Compound  Space group  System  Method  Remark  Electron affinity (EA) [eV]
CrVMo2O6  R3, no. 146  (11-20) surface plane, outermost layer O, subsurface O and O, from the bulk band edges  r2SCAN+U  -  3.71
AlSbO4  I41md, no. 109  (110) surface plane, outermost layer 2 O, subsurface AlSb, from the bulk band edges  r2SCAN  -  6.06
cubic GaMo4Se8  -  (311) surface plane, outermost layer Se, subsurface Se, Ga (out of GaMo) and 2 Mo, from the bulk band edges  r2SCAN  -  4.97
Cd2Zn2Te3Se  C2, no. 5  (11-1) surface plane, outermost layer Te, subsurface CdZn, from the bulk band edges  HSE06  -  3.96
Zn2SnGeN4  I-4, no. 82  (001) surface plane, outermost layer Zn (out of ZnSn), subsurface 2 N, from the bulk band edges  r2SCAN  -  3.90
Al2GeO4F2  Pnma  (010) surface, ending in F over AlO, from the bulk band edges  r2SCAN  -  4.74
CaWO4  I41/amd, no. 141  (110) surface plane, outermost layer 2 O, subsurface CaW, from the bulk band edges  r2SCAN  -  3.32
Ba2CaIn2P4  C2/m  (010) surface, ending in Ba2CaIn2P4 over Ba2CaIn2P4, from the bulk band edges  HSE06  -  2.70
MgBeSn2P4  I-4, no. 82  (110) surface plane, outermost layer BeSnP2, subsurface P, from the bulk band edges  r2SCAN  -  4.29
BeSiP2  I-42d, no. 122  (101) surface plane, outermost layer half a plane of P, subsurface Be, from the bulk band edges  r2SCAN  -  3.82
Cd4BeSe5  I-4, no. 82  (210) surface plane, outermost layer Se, subsurface Cd4BeSe3, from the bulk band edges  HSE06  -  4.34
Cr2TeO6  P42/mnm, no. 136  (001) surface plane, outermost layer half a plane of TeO2, subsurface CrO2, from the bulk band edges  HSE06  -  3.68
Sr3La4O9  Cc, no. 9  (201) surface plane, outermost layer SrO, subsurface Sr, from the bulk band edges  r2SCAN  -  -0.96
Sc(NH3)Br3  P-1  (010) surface, ending in Br over Br, from the bulk band edges  HSE06  -  3.60
double perovskite LiSm2OsO6  -  (001) surface plane, outermost layer half a plane of Sm2O2, subsurface 2 O, LiOs, 2 O, Sm2O2 and 2 O, from the bulk band edges  r2SCAN  4f levels left out  1.82
LiSbF4  P213  (110) surface, ending in F over Li, from the bulk band edges  r2SCAN  -  2.27
Al2Mo3O12  Pbcn, no. 60  (100) surface plane, outermost layer O, subsurface O and MoO, from the bulk band edges  r2SCAN  -  4.57
TlH2PO4  P21/c, no. 14  (100) surface plane, outermost layer half a plane of H, subsurface O, from the bulk band edges  HSE06  -  2.32
Sr2VO(AsO4)2  Cc, no. 9  (10-1) surface plane, outermost layer 2 O, subsurface 2 O and Sr2VOAs2, from the bulk band edges  r2SCAN+U  -  4.15
K2InCl5·H2O  Pnma  (210) surface, ending in H over KClO, from the bulk band edges  HSE06  -  2.55
SrAgVO4  P21/m, no. 11  (001) surface plane, outermost layer O, subsurface Ag and V, from the bulk band edges  HSE06  -  3.47
In3GaSb4  I-42m, no. 121  (101) surface plane, outermost layer In, subsurface Sb, from the bulk band edges  r2SCAN+rVV10  -  4.52
SrNiRuO6  C2  (11-1) surface, ending in 1.5 O (out of 2 O) over Ru, from the bulk band edges  HSE06  -  5.21
Cd2GeAs4  Pnma  (101) surface, ending in 2 Cd over As, from the bulk band edges  r2SCAN  -  4.07